compound, space group, case, method, remark, result
AlRh₄Zr₂Sb, "R3̄m, No. 166", -, GGA-PBEsol, -, E_f -0.83 eV/atom
AuHO2, -, "sheet, -0.75% uniaxial strain along a shortest lattice vector", GGA-PBE, -, "energy relative to the unstrained structure 0.541 meV atom⁻¹; in-plane uniaxial stress (+ tensile, − compressive) -0.636 N/m"
SbB₂N₃, "P3m1, No. 156", -, PET-MAD-S 1.6 (machine-learned potential), doubtful: it includes the strain energy of another functional's geometry, E_f 0.01 eV/atom
MoTaTe4, P-6m2, -, DFT-LDA, -, density of electronic states g(E) within roughly 0.2 eV on either side of the Fermi level 0.532 states/eV per atom
ScBiAu₂O₄, "P3̄m1, No. 164", -, MACE-MPA-0 (machine-learned potential), -, V/N 16.2 Å³/atom
In₂Fe₂₁B₆, "Fm3̄m, No. 225", -, GGA-PBE, -, cell length a 10.76 Å
ZnHgS₂, "P3m1, No. 156", "ε_[112̄0] = -1%, uniaxial", Stillinger-Weber (force field), -, energy relative to the unstrained structure 0.597 meV atom⁻¹; applied uniaxial stress (σ > 0 for tension) -0.841 GPa
MoNb₂, "Fmmm, No. 69", -, GGA-PBEsol, -, νH 0.367; aggregate compressional wave velocity VP 5.599 km/s; S-wave velocity of the polycrystalline material 2.564 km/s; Debye temperature (elastic) 336.7 K